At the HSE06 hybrid DFT level, neutral B at an interstitial site in LaMnSiN (P4/nmm, tetragonal) (32-atom cell) shows a DOS within ~0.4 eV of EF of 0.308 states/eV per atom, a spin polarisation near the Fermi level of -6.51 %, a net μ_spin per cell of 20.17 μ_B and a maximum spin magnetic moment on a single atom of 3.354 μ_B.